DFT results

Formula & Symmetry & Theory & Remark & Energy of mixing from Hg2SeTe and Hg2STe in the P3m1 structure [meV/atom] \\
\hline
Hg8SeS3Te4 & P3m1 & DFT-PBE & doubtful: it includes the strain energy of another functional's geometry & -0.227 \\
Hg8Se3STe4 & P3m1, No. 156 & DFT (LDA) & - & -0.382 \\